MACE-MPA-0+D3(BJ) (machine-learned potential) gives In2S3 in I4_1/amd (-1% biaxial strain parallel to (001)) an energy difference ΔE with respect to the unstrained lattice of 0.770 meV atom⁻¹ and an average in-plane normal stress (+ tensile, − compressive) of -0.524 GPa. PBEsol gives ZrSn2S6 in C2/m ((001)-plane biaxial strain: -2.25%, cell clamped out of plane) a direction-averaged hole mass mh (harmonic mean) of 0.625 m_e. PBE gives In2Ga3AsN4 in P1 (remark: doubtful: the gap is so narrow that the bands may be inverted) an effective mass of electrons of 0.04 m_e. PBE predicts that Zn4S3Se in P3m1 (+2.4% shear strain between [0001] and [1-100]) has a calculated bandgap energy of 1.44 eV.